First-principles data

We ran r2SCAN + T-matrix and Boltzmann transport on Ge on Ga's site in alpha-Ga2O3 (space group R-3c) (charge +1, no free-carrier scattering, 1e20 defects/cm³) (remark: this method missed its lab check on dopants that give free carriers) and found that its average phonon-defect relaxation rate 1/τ at 1.5 THz, mass mismatch only is 0.00044 ns⁻¹, its average phonon-defect relaxation rate 1/τ at 2 THz, mass mismatch only is 0.0016 ns⁻¹, its average phonon-defect relaxation rate 1/τ at 3 THz, mass mismatch only is 0.012 ns⁻¹, its average phonon-defect relaxation rate 1/τ at 4 THz, mass mismatch only is 0.088 ns⁻¹, its average phonon-defect relaxation rate 1/τ at 6 THz, mass mismatch only is 0.16 ns⁻¹ and its average phonon-defect relaxation rate 1/τ at 8 THz, mass mismatch only is 0.22 ns⁻¹.

We ran CCSD(T)//PBE0-D3(BJ) on the gas-phase reaction [Al(NCO)3]2 → 2 Al(NCO)3 (remark: not checked against measurements) and found that its dissociation enthalpy (T = 298 K) is 197.6 kJ mol⁻¹.

We ran r2SCAN+rVV10 on the reaction O-H* + Ru(EtCp)2 → O-Ru(EtCp)* + EtCpH (Ru(EtCp)2 = bis(ethylcyclopentadienyl)ruthenium) at a full inhibitor layer of (diethylamino)trimethylsilane (bound by SiMe3(NEt2) + H* → SiC3H9* + C4H11N; 0.7 per nm²) on methylated amorphous SiO2 (a model of SiOCH), with 2.8 Si-CH3 and 1.4 OH per nm² (1.45 nm² cell) (remark: not checked against measurements; one patch of a glass that a learned potential made; the slab may have a lower form) and found that its transition-state energy relative to the separated reactants is 1.80 eV, its activation barrier relative to the adsorbed state is 2.56 eV, its TS energy on the inhibited surface relative to that on the uninhibited surface, each at its best site is 0.61 eV, its energy change of reaction from isolated reactants to adsorbed products is 0.96 eV and its overall reaction energy, separated reactants to separated products is 2.38 eV.

We ran DFT (PBEsol) on the B step (close-packed, with a triangular microfacet) on the (111) surface of cobalt disilicide (fluorite structure, unreconstructed, terrace ending in a whole Si-Co-Si layer, one layer high, from the vicinal (221) surface with terraces 10.8 Å wide, third lowest-energy edge termination in PBEsol at midway chemical potentials, whose least coordinated atom is Co with 4 neighbours, with 1 fewer Si atom per period than the crystal and its terraces would have, mean over the Si atoms with 6 neighbours within 2.76 Å) and found that its displacement Δz from the ideal bulk site along the outward normal of the vicinal surface is -0.09 Å and its average relative bond-length change Δd/d_bulk is -1.1 %.

When vapor-phase MoBr2(CO) splitting into neutral MoBr2 and CO fragments is calculated with PBE0-D3(BJ)//ωB97X-D3(BJ) (remark: not checked against measurements), the bond cleavage energy at 0 K is 1.25 eV.

We ran PBEsol ΔSCF on r2SCAN+rVV10 geometries on a surface Ru atom (bonded to H, 6 Al and 4 Ru, and to Si of the adsorbate; 0.1 Å above the adsorbate-free surface's top heavy atom; one of 2 alike) beside reacted SiH2(NMe2)2 (split into C4H12N2Si (on Al and Ru) and 2 × H (on Ru)) on pristine RuAl(110) (areal coverage of 1.00 per square nanometer) (remark: its lab check passed, but had no case like this; its calibration, in a metal, may not carry over; other products may be lower) and found that its BE(Ru 3d5/2) relative to the Fermi edge with single-line experimental calibration is 278.88 eV.

When the aqueous cleavage of the Si-N bond of Si(NHSiH3)3-NH2 (a cluster model of silicon nitride) by water (helped by H2SO4) (3 further explicit waters, etchant at 1 mol/L, its parts already together, associative path) is calculated with r2SCAN-D4/SMD//B3LYP-D4 (remark: this method missed its lab check; ωB97M-V's Si-N barriers are far below those from measured etch rates), the Gibbs free energy barrier at 25 °C (largest rise from the reactants or any preceding minimum) is 37.3 kJ mol⁻¹ and the log10 of the Eyring rate constant per bond (s⁻¹) at 25 °C and 1 M preassociated etchant is 6.3.

When a pseudomorphic Ag film on the bare W-terminated WC(0001) surface is calculated with DFT (PBEsol) (remark: the same calculation in r2SCAN+rVV10 missed its lab check on wetting), the energy change per atom on transferring metal from its unstrained bulk to monolayer 1 (negative when it wets) is -0.42 eV, the energy cost per atom of growing monolayer 2 from strain-free bulk metal is -0.09 eV, the energy cost per atom of growing monolayer 3 from strain-free bulk metal is -0.07 eV, the Δγ = (E_ML/sub − E_sub − N E_bulk)/A is -0.93 J/m² and the E_b(1 ML) = (E_slab + N E_atom − E_ML/slab)/N is 3.51 eV.

When the gas-phase dissociative electron attachment e⁻ + SbCl2(SH) → SbCl(SH) + Cl⁻ is calculated with CCSD(T)//ωB97X-D3(BJ) (remark: not checked against measurements), the thermodynamic energy threshold E_thr at 0 K is -0.19 eV.

We ran ωB97M-V without VV10//ωB97X-D3(BJ) on gaseous RuHF (name: fluorohydridoruthenium) (remark: a ground state's spin is unsure) and found that its dipole moment is 1.59 D.

When the reaction of [TaO(OH)3(H2O)2] with H2O2 in water to give [Ta(O2)(OH)3(H2O)2] and H2O (ligand, in any protonation state: peroxide) is calculated with PBE0-D3(BJ)/SMD//B3LYP-D4 with 12 explicit outer waters (remark: not checked against measurements, and ωB97M-V/SMD's mean absolute error on binding constants is 1.8 log units), the log_10 K (25 °C) is 3.5.

We ran HSE06 hybrid DFT on V_O in a-In-Zn-O (In:Zn = 1:1) (electron chemical potential at the CBM, ½O2 as the reservoir) (remark: a learned potential made the glass; not checked against measurements; some of its traps are shallow in r2SCAN, and may ionise in a larger cell) and found that its site-to-site standard deviation of the formation energy in charge state 0 is 0.36 eV.

When the (211) surface of Al3Ta (space group I4/mmm) (outer planes as cut: Al/Ta/Al/Al at depths of 0.0/0.4/0.8/1.3 Å, axes: 3.8 × 3.8 × 8.6 Å) is calculated with rev-vdW-DF2 (remark: not checked against measurements), the E_vac − E_F is 4.12 eV. Measurements on Al3Ta (phase not stated) find a work function of 3 eV (1500 K, approximate).

We ran r2SCAN + harmonic transition-state theory on B interstitial migration in trinickel silicide (space group Pm-3m) (remark: not checked against measurements; most of the impurity would be trapped at vacancies, so a measured diffusivity would be lower) and found that its log10 of the diffusion coefficient in m²/s at 100 °C is -25.1, its log10 of the diffusion coefficient in m²/s at 400 °C is -16.3, its log10 of the diffusion coefficient in m²/s at 800 °C is -12.2, its activation energy for diffusion from the Arrhenius slope at 400 °C is 1.47 eV and its log₁₀ of the diffusivity prefactor in m²/s at 400 °C is -5.3.

When In2RhLi (space group Fm-3m) is calculated with r2SCAN + Boltzmann transport (remark: this method missed its lab check), the λ_mfp at 295 K, from ρλ/ρ_e-ph is 11.1 nm and the λ_e (current-weighted, T = 295 K) is 11.6 nm.

We ran r2SCAN with HSE06 band edges on a La atom occupying a Ti lattice site in rutile titanium dioxide (space group P42/mnm) (remark: less sure for a partly filled d or f shell; the host's gap is unsure; this method missed its lab check) and found that its transition level ε(+1/-1) measured from the VBM is 0.79 eV and its transition level ε(+1/-1) measured down from the CBM is 2.59 eV.